Crystal; Case; Method; Remark; Result
SiH2I2* dissociation into SiHI2* and H* on the Si-terminated (112) surface of tetragonal MoSi2 with 6.5 preadsorbed Br atoms per nm²; surface cell area 1.24 nm²; optB88-vdW//rev-vdW-DF2; "the same calculation in rev-vdW-DF2 missed its lab check on clean surfaces' barriers; the surface itself rearranges; the layer rearranges into a higher form than its reference, and a lower one may exist; the layer has a lower arrangement that the search missed"; Ea,rev (from separately adsorbed products) 1.45 eV
the reaction Si3H8* + Cl* → SiH3SiH2SiH2* + HCl* on Co/Si-terminated CoSi(100) precovered with 8.5 Cl per nm²; 1.17 nm² cell; r²SCAN+rVV10//rev-vdW-DF2; "the same calculation in rev-vdW-DF2 missed its lab check on clean surfaces' barriers; the surface itself rearranges; the layer rearranges into a higher form than its reference, and a lower one may exist; the barrier may be too high, as the path starts above the reactants' lowest state; the slab's lower magnetic state isn't used"; Ea,rev (from separately adsorbed products) 1.80 eV
the reaction CH3CHCH2* → CH2CHCH2* + H* on Al/Co-terminated CoAl(110) precovered with 6.6 AlCl per nm²; 0.91 nm² cell; RPBE//rev-vdW-DF2; "an adsorbed state may be short-lived; the layer rearranges into a higher form than its reference, and a lower one may exist"; Ea,rev (from separately adsorbed products) 1.04 eV
surface Rh(CH2CHCH2)(CO)2 splitting into Rh(CH2CHCH2)(CO) and CO, all adsorbed, on Al/Rh-terminated RhAl(110) precovered with 4.0 Al(CH3) per nm²; surface cell area 1.01 nm²; RPBE//rev-vdW-DF2; -; "Ea,rev (from separately adsorbed products) 1.19 eV; transition-state energy referenced to the vapour-phase reactant -0.37 eV; ΔΔE_TS (covered − clean, each vs. gas phase) 0.90 eV"
the reaction SiH4* → SiH3* + H* on Ni/Si-terminated NiSi(111) precovered with 1.9 dmap per nm²; 1.54 nm² cell, dmap: 1-dimethylamino-2-propoxide; r²SCAN+rVV10//rev-vdW-DF2; "the same calculation in rev-vdW-DF2 missed its lab check on clean surfaces' barriers; the layer rearranges into a lower form than its reference; the layer has a lower arrangement that the search missed"; Ea,rev (from separately adsorbed products) 1.72 eV
cleavage of RuCl2* into RuCl* and Cl* on CsCl-structured RuSi(110) with Ru/Si termination and 14.4 preadsorbed Si per nm²; surface cell area 0.97 nm²; optB88-vdW//rev-vdW-DF2; "the same calculation in rev-vdW-DF2 missed its lab check on clean surfaces' barriers; an adsorbed state may be short-lived; the surface itself rearranges; the saddle has no imaginary mode on a rigid slab; a lower path, on which other bonds change too, may exist"; Ea,rev (from separately adsorbed products) 0.98 eV
the reaction SiH2Cl2* → SiH2Cl* + Cl* on Si-terminated NbSi2(10-12) precovered with 9.1 Cl per nm²; 1.53 nm² cell; rev-vdW-DF2; "this method missed its lab check on clean surfaces' barriers; the surface itself rearranges; the layer rearranges into a higher form than its reference, and a lower one may exist; an adsorbed state may be short-lived; the layer has a lower arrangement that the search missed; counts from the reactant's rearranged layer; the top may be too high, as its layer is in a higher form than the reactant's; the search may have missed a lower arrangement of the layer; may include a further rebuilding of the surface; only an estimate, as no saddle converged"; Ea,rev (from separately adsorbed products) 1.65 eV
AlH(CH3)2* → AlH(CH3)* + CH3* on Al-terminated Al3Ta(110) with 17.2 preadsorbed Al atoms/nm²; surface cell area 1.4 nm²; optB88-vdW//rev-vdW-DF2; "the same calculation in rev-vdW-DF2 missed its lab check on clean surfaces' barriers; the surface itself rearranges; the barrier may be too high, as the path starts above the reactants' lowest state"; Ea,rev (from separately adsorbed products) 0.26 eV